Simulation summary

1. ordered In0.5Al0.5S (I-42d, #122): OFR2 (remark: doubtful: it includes the strain energy of another functional's geometry) energy relative to the I4/mcm phase 131.6 meV/atom
2. CoSi2 (Pnnm, #58): revTPSS (remark: doubtful: it includes the strain energy of another functional's geometry) energy relative to the I4/mcm phase 208.3 meV/atom